Within r²SCAN+U+rVV10 shifted to the HSE06 gap, K3CoBr5 (I4/mcm) is found to have a direct optical absorption onset E_onset at 1 μm⁻¹ of 3.95 eV, a computed absorption onset energy minus bandgap of 0.10 eV, a direct optical absorption onset E_onset at 10 μm⁻¹ of 4.14 eV, an absorption coefficient at 589 nm from direct transitions of 0.00 per μm and a theoretical maximum power conversion efficiency of a 0.5 μm thick solar cell from direct absorption of 0.0 %.